Computed values

With r2SCAN meta-GGA, we obtain for vacancy-mediated migration of La in tetragonal Al3Ti in No. 139 (on the Al sublattice, in a pair with one Al vacancy) a local magnetic moment on La in the transition state of 0.0 Bohr magnetons, a V_rel (saddle point) of 17.2 Å^3, a minimum La-Ti distance at the transition state of 2.72 Å and a minimum La-Al distance at the transition state of 2.85 Å.